DFT results

Calculations on decomposition of surface-bound CH to atomic C and H on the silicon-terminated (111) facet of CoSi2 with rev-vdW-DF2 (remark: this method missed its lab check; the surface itself rearranges) yield a transition-state energy relative to the adsorbed reactant of 1.27 eV.

With B3LYP-D4/C-PCM, we obtain for the first intermediate in the aqueous cleavage of the Ge-Si bond of Ge(OH)2F-SiH3 (a cluster model of SiGe) by water (3 further explicit waters, in pure water, associative path; at this point: adduct) an internuclear distance of the scissile Ge–Si bond to the leaving group of 2.392 angstrom.

Calculations on an O vacancy occupied by two H in amorphous In-Zn oxide with In:Zn = 5:1 (mean value over the sites) with HISS (remark: a learned potential made the glass; not checked against measurements) yield a reaction energy of H2 gas with the vacancy to fill it, per H atom, charge +2 empty and 0 filled, Fermi level at the conduction band edge (CBM), negative if favorable of 0.27 eV and a reaction energy of H2 gas with the vacancy to fill it, per H atom, charge 0 empty and 0 filled, Fermi level at the conduction band edge (CBM), negative if favorable of -0.07 eV.

Calculations on Cu_W in a-W39Si23N38 (averaged over the different sites) with DFT (r2SCAN) (remark: not checked against measurements; a learned potential made the glass; some hops differ from the host atom's; sites were chosen for an easy hop of the host's atom) yield a dopant–vacancy pair binding energy, adjacent W vacancy, positive if attractive of 0.19 eV and a ΔQ relative to W self-diffusion (ΔEm − Eb, vacancy mechanism, Eb > 0 for attraction) of -0.89 eV.

With rev-vdW-DF2, we obtain for the reaction AlCpCl* → Al(Cp)* + Cl* on Al-terminated Al3Ti(110) a length of the breaking Al-Cl bond in the transition state of 3.61 angstrom, a rigid-slab imaginary frequency at the first-order saddle point, given as a positive number of 22 cm^-1, a net Bader charge of the adsorbate at the transition state of -0.77 e and a zero-point energy contribution to the forward activation barrier of 0.01 eV.

Calculations on a Ga atom (neighbours O at 1.88, 1.92, 1.93 and 2.32 Å; H at 1.53 Å; nearest metal Ga at 3.08 Å; 1.53 Å from the defect) at an O vacancy holding one H (charge -1; as H on metal; the missing O was bonded to 1 In and 2 Ga; nearest metals Ga at 1.7 Å, In at 1.8 Å, Ga at 2.3 Å, Ga at 3.2 Å and Ga at 3.3 Å) in amorphous indium gallium zinc oxide with an atomic ratio of In:Ga:Zn = 1:4:1 with HSE06 on r2SCAN geometries (remark: such values missed their lab check; a learned potential made the glass; metals trap two of the electrons, and in HSE06 such forms are almost never as stable as charge +1) yield a ⁷¹Ga quadrupolar coupling constant C_Q of -26.1 MHz and a quadrupolar asymmetry of 0.75.

With hybrid DFT (HSE06), we obtain for tetragonal (P42/nmc) HfO2 with Si on 12.5% of the cation sites (stress-free, one quasi-random Hf28Si4O64 cell) (remark: not checked against measurements; the tetragonal cell is distorted, and is tetragonal only on average; the cell is held, and may deform if free) an orientationally averaged ε∞ of 4.23.

Calculations on a free-standing (11-20) film of 8 cation layers cut from wurtzite (P63mc) ZnO (bare) with one-shot HSE06 on r2SCAN+rVV10 orbitals and geometries (remark: not checked against measurements) yield a surface formation energy (mean of both faces) of 1.04 J/m² and a total energy minus that of bulk wurtzite (B4, P63mc) of 235.9 meV per cation.

With transition-state theory on HSE06-D3(BJ)//r2SCAN+rVV10, we obtain for the reaction O-H* + Ru(EtCp)2 → O-Ru(EtCp)* + EtCpH (Ru(EtCp)2 = bis(ethylcyclopentadienyl)ruthenium) at a full inhibitor layer of (dimethylamino)trimethylsilane (bound by SiMe3(NMe2) + H* → SiC3H9* + C2H7N; 3.0 per nm²), less one molecule per cell, on hydroxylated m-ZrO2(-111) with 4.5 bridging OH/nm² (at a gas pressure of 10 Pa, in a 1.33 nm² simulation cell) (remark: not checked against measurements; with estimated vibrations) an activation energy for reaction out of the adsorbed state from the Arrhenius equation at 250 °C of 3.22 eV, a decadic logarithm of the rate coefficient in s⁻¹ for reaction out of the adsorbed state at 250 °C of -18.6, a log10 of the reverse rate constant in s⁻¹ at 250 °C of 7.8 and a log10 of the reaction probability per surface collision at 250 °C of -26.6.

Calculations on H2 adsorbed on amorphous SiO2 with 4.1 OH per nm², carrying the product of O-H* + Ru(C6H6)(chd) → O-Ru(C6H6)(chd·H)* (at a gas pressure of 10 Pa, in a 1.45 nm² simulation cell) with transition-state theory on ωB97M-V//r2SCAN+rVV10 (remark: not checked against measurements; one patch of a glass that a learned potential made; the precursor's own reaction is doubtful; the reference surface relaxed to a lower form; the slab has a lower form) yield a base-10 logarithm of the equilibrium fractional coverage of the intact adsorbate at 250 °C, without reactions of -8.0.

With rev-vdW-DF2, we obtain for atomic O adsorbed on Ru(0001) precovered with 1.3 dmbd per nm² (1.59 nm² cell, dmbd: 2,3-dimethylbutadiene) (remark: this method missed its lab check on clean surfaces) a formation energy (reference species: H2O(g), H2(g)) of -0.69 eV.

With HSE06 (partly with r2SCAN force constants) + T-matrix and Boltzmann transport, we obtain for a substitutional Fe impurity (Fe_C) in cubic diamond (carbon) (charge state 0, defect concentration 1×10²⁰ cm⁻³, T = 300 K, within the RTA) (remark: the same calculation in r2SCAN missed its lab check; from a small supercell, whose images affect the defect strongly) a phonon frequency at 50% cumulative lattice thermal conductivity of 5.5 THz and a mean free path below which phonons carry 50% of the heat of 1200 nm.

Calculations on O-site N at the (11-20) 180° domain boundary in R3c LiNbO3 (Y domain wall, defect in charge state -1 at fractional (0.25, 0.625, 0.875) of the non-polar rhombohedral parent cell, 82 Å² of wall area per defect) with r2SCAN on r2SCAN+rVV10 geometries (remark: not checked against measurements) yield a barrier to domain-wall motion in the defect-free reference, same wall area of 0.214 eV.

Calculations on manganese atom replacing aluminum at the Σ3 [1-10](112) symmetric tilt grain boundary in RuAl of CsCl type (substitutional at the most compressed Al site, one solute per 0.87 nm²) with DFT (r2SCAN) (remark: not checked against measurements; the host has moments that may be an artifact) yield a solute segregation energy, referenced to a substitutional site in bulk RuAl (negative values favour segregation) of -0.06 eV.

With rev-vdW-DF2 with spin-orbit coupling, we obtain for a 4-layer stack of H-MoTe2 in AbA BcB CbC AcA stacking (stacking order: bottom → top, anions: uppercase) (remark: not checked against measurements) a V_2 − V_1 (mean electrostatic potential at each layer's atoms, layers numbered from the bottom) of -47.4 mV, a V_3 − V_2 (mean electrostatic potential at each layer's atoms, layers numbered from the bottom) of 0.0 mV and a V_4 − V_3 (mean electrostatic potential at each layer's atoms, layers numbered from the bottom) of 47.4 mV.

With transition-state theory on r2SCAN+rVV10, we obtain for the reaction O-H* + HfCl4 → O-HfCl3* + HCl at a full inhibitor layer of pyridine (bound by pyridine + H* → C5H6N*; 1.4 per nm²), less one molecule per cell, on amorphous TiO2 with 4.1 OH per nm² (1.46 nm² cell, gas at 10 Pa) (remark: not checked against measurements; one patch of a glass that a learned potential made; with estimated vibrations) a log10 of the site-normalised net rate (s⁻¹) at 150 °C, parallel reactions not considered of -2.4, a log10 of the site-normalised net rate (s⁻¹) at 250 °C, parallel reactions not considered of 0.6 and a log10 of the site-normalised net rate (s⁻¹) at 350 °C, parallel reactions not considered of 2.6.